First-principles data

r2SCAN meta-GGA run on cesium monouranate (No. 139) finished: density = 6.49 g/cm³, decomposition energy (negative if stable) = -107 meV/atom, cohesion energy = 5.44 eV/atom; vs lab value: density 6.57 g/cm³ (ceramic, 298 K, theoretical density from X-ray lattice parameters, hot-pressed sample, powder XRD)
r2SCAN meta-GGA run on Li2OsO4 (No. 113) finished: density = 6.89 g/cm³, decomposition energy (negative if stable) = 25 meV/atom, cohesion energy = 4.85 eV/atom, DOS at the Fermi level = 0.19 per eV per atom
r2SCAN meta-GGA run on EuInN (No. 129) finished: density = 8.09 g/cm³, decomposition energy (negative if stable) = -50 meV/atom, cohesion energy = 3.91 eV/atom, DOS at the Fermi level = 0.77 per eV per atom
r2SCAN meta-GGA run on NaCo4S4 (No. 87) finished: density = 4.01 g/cm³, decomposition energy (negative if stable) = 122 meV/atom, cohesion energy = 4.03 eV/atom, DOS at the Fermi level = 0.35 per eV per atom
DFT (PBE) run on La2MgZrO6 (No. 14) finished: density = 6.01 g/cm³, decomposition energy (negative if stable) = 17 meV/atom, cohesion energy = 6.79 eV/atom
r2SCAN meta-GGA run on Sc2SiI (No. 194) finished: density = 4.23 g/cm³, decomposition energy (negative if stable) = 128 meV/atom, cohesion energy = 4.39 eV/atom, DOS at the Fermi level = 0.59 per eV per atom
r2SCAN meta-GGA run on K2AuBS4 (No. 140), no spin finished: density = 3.85 g/cm³, cohesion energy = 3.71 eV/atom
r2SCAN meta-GGA run on Mg2TiRh5B2 (No. 127) finished: density = 8.12 g/cm³, decomposition energy (negative if stable) = 2 meV/atom, cohesion energy = 5.46 eV/atom, DOS at the Fermi level = 0.23 per eV per atom
r2SCAN meta-GGA run on Y3Mg2CoSi3 (No. 38) finished: density = 4.31 g/cm³, decomposition energy (negative if stable) = 65 meV/atom, cohesion energy = 4.44 eV/atom, DOS at the Fermi level = 0.20 per eV per atom
r2SCAN+rVV10 run on HgIn2Te2 (C2/m) finished: density = 6.30 g/cm³, cohesion energy = 2.46 eV/atom
r2SCAN+U run on MnScAlO4 (No. 160) finished: density = 4.06 g/cm³, decomposition energy (negative if stable) = 45 meV/atom
r2SCAN+U run on RaVO3 (No. 194) finished: density = 7.42 g/cm³, decomposition energy (negative if stable) = 111 meV/atom